Within r²SCAN, the Mg-Li pair (Mg_Ga–Li_i) in wurtzite gallium(III) nitride (net charge 0 e) (remark: such values missed their lab check, which had only other elements) is found to have an initial-state Ga 2p core-level shift (CLS) in binding energy vs. pristine bulk, mean over 4 atoms 2.7 Å from the defect centre of 0.15 eV, an initial-state chemical shift of the gallium 2p binding energy for one atom 3.6 Å from the centre of the defect, referenced to the perfect lattice of 0.24 eV, an initial-state chemical shift of the gallium 2p binding energy for one atom 4.0 Å from the centre of the defect, referenced to the perfect lattice of -0.19 eV and an initial-state chemical shift of the gallium 2p binding energy for one atom 4.1 Å from the centre of the defect, referenced to the perfect lattice of -0.18 eV.